Computed values

We ran HSE06 ΔSCF on r2SCAN+rVV10 geometries on a Br atom (bonded to Si of the surface; accepting an H bond from O) of reacted HfBr4 (split into Br3Hf (on O and Si) and Br (on Si)) on dried amorphous SiO2, with strained, exposed Si and 1.4 free OH per nm² (coverage 0.69 per nm²) (remark: not checked against measurements; one small patch, and a learned potential made the glass; the surface is metastable, as it has a lower form; other products may be lower) and found that its Br 3d5/2 XPS chemical shift referenced to the Br atom bonded to Hf in the free HfBr4 molecule is -0.29 eV.
When a Br atom (bonded to Hf, and to Hf of the surface; one of 3 alike) of intact adsorbed HfBr4 on hydroxylated m-HfO2(-111) slab with 2.3 singly coordinated and 2.3 bridge-bonded OH groups per nm² of surface (surface coverage 0.76 nm⁻²) is calculated with PBEsol ΔSCF on r2SCAN+rVV10 geometries (remark: not checked against measurements; at best metastable, as a reacted form is lower; a bond of the surface opens), the Br 3d5/2 XPS chemical shift referenced to the Br atom bonded to Hf in the free HfBr4 molecule is -2.21 eV.
When a Br atom (in Br3Si; bonded to Si; one of 2 alike) of reacted SiBr4 (split into Br3Si (on Ni and Si) and Br (on Si)) on pristine NiSi(010) in the Pnma setting with b as the smallest lattice parameter (surface coverage 0.89 nm⁻²) is calculated with RPBE ΔSCF on r2SCAN+rVV10 geometries (remark: not checked against measurements; the thin slab distorts; the surface is metastable, as it has a lower form; other products may be lower), the Br 3d5/2 XPS chemical shift referenced to Br bonded to Si in the free SiBr4 molecule after addition of the adsorbate-free surface's work function is -2.20 eV.
When a Br atom (bonded to Hf, and to 3 Ru of the surface; one of 2 alike) of intact adsorbed HfBr4 on bare Ru(0001) (coverage 0.99 per nm²) is calculated with PBEsol ΔSCF on r2SCAN+rVV10 geometries (remark: not checked against measurements), the Br 3d5/2 XPS chemical shift referenced to Br bonded to Hf in the free HfBr4 molecule after addition of the adsorbate-free surface's work function is -1.27 eV.
We ran RPBE ΔSCF on r2SCAN+rVV10 geometries on a Br atom (bonded to Al and 2 Ni of the surface) of adsorbed atomic Br on clean NiAl(110) (surface coverage 1.08 nm⁻²) (remark: not checked against measurements) and found that its Br 3d5/2 XPS chemical shift referenced to Br bonded to H in the free HBr molecule after addition of the adsorbate-free surface's work function is -3.45 eV.
We ran PBEsol ΔSCF on r2SCAN+rVV10 geometries on a Br atom (bonded to Al of the surface) of reacted HBr (split into Br (on Al) and H (on N)) on clean AlN(10-10) (surface coverage 1.08 nm⁻²) (remark: not checked against measurements; other products may be lower) and found that its Br 3d5/2 XPS chemical shift referenced to the Br atom bonded to H in the free HBr molecule is -3.65 eV.
We ran r2SCAN ΔSCF on r2SCAN+rVV10 geometries on a Br atom (bonded to Zr, and to Cu of the surface; one of 2 alike) of intact adsorbed ZrBr4 on clean Cu(111) (surface coverage 1.14 nm⁻²) (remark: not checked against measurements) and found that its Br 3d5/2 XPS chemical shift referenced to Br bonded to Zr in the free ZrBr4 molecule after addition of the adsorbate-free surface's work function is -2.28 eV, its initial-state Br 3d5/2 chemical shift referenced to Zr-bonded Br in the free ZrBr4 molecule, after adding the surface's pre-adsorption work function is 0.03 eV and its Br 3d5/2 final-state shift (screening part only) vs. Zr-bonded Br in ZrBr4(g), after adding the adsorbate-free surface work function is -2.31 eV.
We ran HSE06 ΔSCF on r2SCAN+rVV10 geometries on a Br atom (bonded to Ge of the surface) of reacted Br2 (split into Br (on Ge) and Br (on Si)) on H-terminated Si0.5Ge0.5(100)-(2×1) (one H per dimer atom) (surface coverage 0.82 nm⁻²) (remark: not checked against measurements; one random arrangement of the alloy; other products may be lower) and found that its Br 3d5/2 XPS chemical shift referenced to the Br-bonded Br atom of gas-phase Br2 is -3.93 eV.
We ran HSE06 ΔSCF on r2SCAN+rVV10 geometries on a Br atom (in Br3Hf; bonded to Hf; accepting an H bond from N; one of 3 alike) of the adsorbed product of the step N-H* + HfBr4 → N-HfBr3* + HBr on β-Si3N4(0001) surface with 6.0 NH2 and 6.0 NH groups per nm² (surface coverage 0.67 nm⁻²) (remark: not checked against measurements; the product may have lower forms) and found that its Br 3d5/2 XPS chemical shift referenced to the Br atom bonded to Hf in the free HfBr4 molecule is -4.17 eV.